First-principles data

Within ωB97M-V/SMD//B3LYP-D4, the breaking of the Si–Cl bond in Si(OH)₃-Cl by aqueous HF₂⁻ (3 added explicit waters, c(etchant) = 1 mol/L, along the associative path) (remark: this method missed its lab check) is found to have an effective activation Gibbs energy at 25 °C (maximum rise above the lowest preceding minimum, reactants included) of 25.4 kJ/mol, a per-bond log10 TST rate (rate in s⁻¹) for 1 M etchant at T = 25 °C of 8.3 and a base-10 logarithm of the second-order rate constant per bond in L/(mol·s) from the Eyring equation at 25 °C and infinite dilution of 8.3. Si–O scission in Si(OH)₃-OH by HF(aq) (3 extra explicit H2O, [etchant] = 1 M, associative alternative to the lowest pathway found) was studied in ωB97M-V/SMD//B3LYP-D4 (remark: this method missed its lab check), where its effective activation Gibbs energy at 25 °C (maximum rise above the lowest preceding minimum, reactants included) equals 65.9 kJ/mol. the wet-etch reaction in which aqueous NH₂O⁻ breaks the Si-Si bond of silicon modeled as a Si(SiH₃)₂(OH)-SiH₃ cluster (3 added explicit waters, c(etchant) = 1 mol/L, along the associative path) was studied in ωB97M-V/SMD//B3LYP-D4 (remark: this method missed its lab check), where its effective activation Gibbs energy at 25 °C (maximum rise above the lowest preceding minimum, reactants included) equals 36.3 kJ/mol and its per-bond log10 TST rate (rate in s⁻¹) for 1 M etchant at T = 25 °C equals 6.4. the aqueous cleavage of the B-O bond of B(OH)2-OPO(OH)2 (a cluster model of borophosphosilicate glass) by HF2⁻ (3 further explicit waters, etchant at 1 mol/L, associative path) was studied in ωB97M-V/C-PCM//B3LYP-D4 (remark: this method missed its lab check), where its effective activation Gibbs energy at 25 °C (maximum rise above the lowest preceding minimum, reactants included) equals 35.7 kJ/mol and its per-bond log10 TST rate (rate in s⁻¹) for 1 M etchant at T = 25 °C equals 6.5. Within ωB97M-V/C-PCM//B3LYP-D4, the aqueous cleavage of the Si-N bond of Si(NH2)3-NHSiH3 (a cluster model of silicon nitride) by two HF (3 further explicit waters, etchant at 1 mol/L, its parts already together, associative path) (remark: this method missed its lab check; probably overstates the barrier, as another protonated group would leave first; ωB97M-V's Si-N barriers are far below those from measured etch rates) is found to have an effective activation Gibbs energy at 25 °C (maximum rise above the lowest preceding minimum, reactants included) of 42.7 kJ/mol and a log10 of the pseudo-first-order Eyring rate constant per bond in s⁻¹ at 25 °C and 1 mol/L preassociated etchant of 5.3. the rupture of the B–O bond of B(OH)₂-OSi(OH)₃ (a molecular model of borosilicate glass) by the HF₂⁻ anion in water (3 extra explicit H2O, [etchant] = 1 M, associative alternative to the lowest pathway found) was studied in PBE0-D3(BJ)/SMD//B3LYP-D4 (remark: this method missed its lab check), where its effective activation Gibbs energy at 25 °C (maximum rise above the lowest preceding minimum, reactants included) equals 41.4 kJ/mol. H₃PO₄-assisted hydrolysis of the Si–N bond in the silicon nitride cluster model Si(OH)₃-NHSiH₃ in aqueous solution (3 added explicit waters, c(etchant) = 1 mol/L, along the associative path) was studied in ωB97M-V/C-PCM//B3LYP-D4 (remark: this method missed its lab check; ωB97M-V's Si-N barriers are far below those from measured etch rates), where its effective activation Gibbs energy at 25 °C (maximum rise above the lowest preceding minimum, reactants included) equals 44.1 kJ/mol and its per-bond log10 TST rate (rate in s⁻¹) for 1 M etchant at T = 25 °C equals 5.1. the aqueous cleavage of the Si-H bond of Si(NH2)3-H (a cluster model of hydrogen-rich nitride or polysilazane) by OH⁻ (3 further explicit waters, etchant at 1 mol/L, an alternative to the lowest path found, associative path) was studied in LC-ωPBE-D3(BJ)/SMD//B3LYP-D4 (remark: this method missed its lab check), where its effective activation Gibbs energy at 25 °C (maximum rise above the lowest preceding minimum, reactants included) equals 67.7 kJ/mol. Within ωB97M-V/C-PCM//B3LYP-D4, the aqueous oxidation of the Si-Si bond of SiH2(OH)-Si(SiH3)2GeH3 (a cluster model of SiGe) by HO2⁻ (3 further explicit waters, etchant at 1 mol/L, multistep oxidation) (remark: this method missed its lab check) is found to have an effective activation Gibbs energy at 25 °C (maximum rise above the lowest preceding minimum, reactants included) of 24.5 kJ/mol and a per-bond log10 TST rate (rate in s⁻¹) for 1 M etchant at T = 25 °C of 8.5. Within ωB97M-V/C-PCM//B3LYP-D4, water-induced Si–O bond rupture facilitated by aqueous H₃PO₄ in the organosilicate low-k model compound Si(CH₃)₂(OH)-OSi(OH)₃ (3 added explicit waters, c(etchant) = 1 mol/L, along the associative path) (remark: this method missed its lab check) is found to have an effective activation Gibbs energy at 25 °C (maximum rise above the lowest preceding minimum, reactants included) of 103.1 kJ/mol and a per-bond log10 TST rate (rate in s⁻¹) for 1 M etchant at T = 25 °C of -5.3. Within ωB97M-V/SMD//B3LYP-D4, Si–Si bond cleavage in the silicon cluster model Si(SiH₃)₂(OH)-SiH₃ by HF₂⁻ in the presence of NH₄⁺ in aqueous solution (extra explicit H2O: 3, etchant: 1 mol/L, preassociated, mechanism: associative) (remark: this method missed its lab check) is found to have an effective activation Gibbs energy at 25 °C (maximum rise above the lowest preceding minimum, reactants included) of 87.5 kJ/mol and a log10 of the pseudo-first-order Eyring rate constant per bond in s⁻¹ at 25 °C and 1 mol/L preassociated etchant of -2.5. H₃O⁺-assisted Si–N bond scission by HF in water at a corner Si(OH)-NH unit of the silicon nitride cage cluster Si₄(NH)₆ with its remaining corners capped by H (3 more waters included explicitly, 1 mol dm⁻³ etchant with its components already associated, proceeds directly with no adduct) was studied in LC-ωPBE-D3(BJ)/SMD//B3LYP-D4 (remark: this method missed its lab check; ωB97M-V's Si-N barriers are far below those from measured etch rates), where its effective activation Gibbs energy at 25 °C (maximum rise above the lowest preceding minimum, reactants included) equals 14.3 kJ/mol and its log10 of the pseudo-first-order Eyring rate constant per bond in s⁻¹ at 25 °C and 1 mol/L preassociated etchant equals 10.3. the HCl-assisted oxidation by H₂O₂ in water of the Ge-Si bond in a Ge(SiH₃)(OH)₂-SiH₃ cluster representing SiGe (3 further explicit waters, etchant at 1 mol/L, its parts already together, an alternative to the lowest path found, multistep oxidation) was studied in r2SCAN-D4/SMD//B3LYP-D4 (remark: this method missed its lab check; ωB97M-V's barriers for Ge and SiGe are far above those from measured etch rates), where its effective activation Gibbs energy at 25 °C (maximum rise above the lowest preceding minimum, reactants included) equals 77.3 kJ/mol. the aqueous cleavage of the Si-Cl bond of Si(OSiH3)(OH)2-Cl (a cluster model of SiO2 with leftover Cl) by water (helped by HF) (3 extra explicit H2O, [etchant] = 1 M, direct, adduct-free alternative to the lowest pathway found) was studied in r2SCAN-D4/SMD//B3LYP-D4 (remark: this method missed its lab check), where its effective activation Gibbs energy at 25 °C (maximum rise above the lowest preceding minimum, reactants included) equals 50.3 kJ/mol. Within r2SCAN-D4/SMD//B3LYP-D4, the aqueous-phase attack of the OH⁻ ion that cleaves the Si–N bond of Si(NHSiH₃)(NH₂)₂-NH₂ (a cluster representing silicon nitride) (3 added explicit waters, c(etchant) = 1 mol/L, along the associative path) (remark: this method missed its lab check; ωB97M-V's Si-N barriers are far below those from measured etch rates) is found to have an effective activation Gibbs energy at 25 °C (maximum rise above the lowest preceding minimum, reactants included) of 58.4 kJ/mol and a per-bond log10 TST rate (rate in s⁻¹) for 1 M etchant at T = 25 °C of 2.6. the aqueous cleavage of the Ga-N bond of Ga(OH)2(H2O)-NHGa(OH)2(H2O) (a cluster model of GaN) by HF2⁻ (3 further explicit waters, etchant at 1 mol/L, an alternative to the lowest path found, a path on which the metal first binds the new group) was studied in ωB97M-V/SMD//B3LYP-D4 (remark: this method missed its lab check; the metal has fewer neighbors than in many solids, so may react far more easily than its film; the metal may hold too few waters; ωB97M-V's barriers on metals are below measured ones; forms with a further bridge, which can be much lower, were left out), where its effective activation Gibbs energy at 25 °C (maximum rise above the lowest preceding minimum, reactants included) equals 68.2 kJ/mol. Within ωB97M-V/SMD//B3LYP-D4, the wet-etch reaction in which aqueous H₂F₃⁻ breaks the Si-Si bond of silicon modeled as a Si(SiH₃)F₂-SiH₃ cluster (3 extra explicit H2O, [etchant] = 1 M, associative alternative to the lowest pathway found) (remark: this method missed its lab check; rough, as a constrained structure stands in for a saddle) is found to have an effective activation Gibbs energy at 25 °C (maximum rise above the lowest preceding minimum, reactants included) of 69.4 kJ/mol. Within LC-ωPBE-D3(BJ)/SMD//B3LYP-D4, the SiF₃-OSi(NH₂)₃ + OH⁻ reaction in water (Si–O cleavage, silicon oxynitride cluster model) (3 extra explicit H2O, [etchant] = 1 M, associative alternative to the lowest pathway found) (remark: this method missed its lab check) is found to have an effective activation Gibbs energy at 25 °C (maximum rise above the lowest preceding minimum, reactants included) of 56.0 kJ/mol. Within ωB97M-V/SMD//B3LYP-D4, Ge–H bond cleavage in the germanium cluster model GeH(GeH₃)F-H by HF₂⁻ in aqueous solution (3 extra explicit H2O, [etchant] = 1 M, associative alternative to the lowest pathway found) (remark: this method missed its lab check; rough, as a constrained structure stands in for a saddle; ωB97M-V's barriers for Ge and SiGe are far above those from measured etch rates) is found to have an effective activation Gibbs energy at 25 °C (maximum rise above the lowest preceding minimum, reactants included) of 123.7 kJ/mol. the Ga-As bond-breaking step in wet etching of GaAs (modeled by the GaCl₂(H₂O)-AsH₂ cluster) by liquid water (hydrolysis in pure water, 3 additional explicit water molecules) was studied in r2SCAN-D4/SMD//B3LYP-D4 (remark: this method missed its lab check; the metal has fewer neighbors than in many solids, so may react far more easily than its film; the metal may hold too few waters; ωB97M-V's barriers on metals are below measured ones), where its effective activation Gibbs energy at 25 °C (maximum rise above the lowest preceding minimum, reactants included) equals 53.0 kJ/mol and its per-bond log10 TST rate (rate in s⁻¹) in water alone at T = 25 °C equals 3.5. Within PBE0-D3(BJ)/SMD//B3LYP-D4, the aqueous cleavage of the Ge-O bond of Ge(OH)2F-OGe(OH)3 (a cluster model of GeO2) by water (3 further explicit waters, in pure water, associative path) (remark: this method missed its lab check) is found to have an effective activation Gibbs energy at 25 °C (maximum rise above the lowest preceding minimum, reactants included) of 21.6 kJ/mol and a per-bond log10 TST rate (rate in s⁻¹) in water alone at T = 25 °C of 9.0. Within ωB97M-V/SMD//B3LYP-D4, the aqueous cleavage of the Si-N bond of Si(NH2)2F-NHSiH3 (a cluster model of silicon nitride) by OH⁻ (1 further explicit water, etchant at 1 mol/L, associative path) (remark: this method missed its lab check; with so few waters the separated reactants lie too high, so the etchant seems too reactive; ωB97M-V's Si-N barriers are far below those from measured etch rates) is found to have an effective activation Gibbs energy at 25 °C (maximum rise above the lowest preceding minimum, reactants included) of 42.2 kJ/mol and a per-bond log10 TST rate (rate in s⁻¹) for 1 M etchant at T = 25 °C of 5.4. Within LC-ωPBE-D3(BJ)/SMD//B3LYP-D4, the aqueous cleavage of the Si-O bond of Si(OCH3)2(CH2OC(O)(C(CH3)(=CH2)))-OCH3 by OH⁻ (3 added explicit waters, c(etchant) = 1 mol/L, along the associative path) (remark: this method missed its lab check) is found to have an effective activation Gibbs energy at 25 °C (maximum rise above the lowest preceding minimum, reactants included) of 63.1 kJ/mol and a per-bond log10 TST rate (rate in s⁻¹) for 1 M etchant at T = 25 °C of 1.7. the aqueous cleavage of the Ga-N bond of [Ga(OH)3-NH2]⁻ (a cluster model of GaN in an alkali) by H2O2 (keeping its O-O bond) (3 additional explicit H₂O, etchant at 1 mol L⁻¹, path starting with binding of the new group at the metal center) was studied in r2SCAN-D4/SMD//B3LYP-D4 (remark: this method missed its lab check; the metal has fewer neighbors than in many solids, so may react far more easily than its film; the metal may hold too few waters; ωB97M-V's barriers on metals are below measured ones), where its effective activation Gibbs energy at 25 °C (maximum rise above the lowest preceding minimum, reactants included) equals 29.7 kJ/mol and its per-bond log10 TST rate (rate in s⁻¹) for 1 M etchant at T = 25 °C equals 7.6.